DFT results

According to RPBE//r2SCAN+rVV10, the reaction Ca* + ZrCl4(g) → [1 Zr in Ca's place, with 2 Cl adsorbed]* + CaCl2(g) at a top Ca atom (originally bonded to 5 O) on bare CaO(100) (1.37 nm² cell) (remark: not checked against measurements) has a reaction energy of the conversion of -1.85 eV.